DFT results

zinc-blende AlAs (space group F-43m), P on Al's site, charge +2, no free-carrier scattering, 1e20 defects/cm³
functional: PBEsol (partly with r2SCAN force constants) + T-matrix and Boltzmann transport
remark: the same calculation in r2SCAN missed its lab check on dopants that give free carriers; the defect's scattering is probably a little low
⟨τph-def⁻¹⟩ at 0.5 THz: 0.0040 ns⁻¹
⟨τph-def⁻¹⟩ at 1 THz: 0.12 ns⁻¹
⟨τph-def⁻¹⟩ at 1.5 THz: 1.0 ns⁻¹
⟨τph-def⁻¹⟩ at 2 THz: 14 ns⁻¹
⟨τph-def⁻¹⟩ at 3 THz: 56 ns⁻¹
⟨τph-def⁻¹⟩ at 4 THz: 51 ns⁻¹

monoclinic Ga2O3, C substituting for O, threefold (two tetrahedral Ga neighbors) O site, neutral, C relaxed off the site, 1e20 defects/cm³
functional: HSE06 (partly with r2SCAN force constants) + T-matrix and Boltzmann transport
remark: the same calculation in r2SCAN missed its lab check; the longest shear waves are probably too slow
⟨τph-def⁻¹⟩ at 1 THz: 0.20 ns⁻¹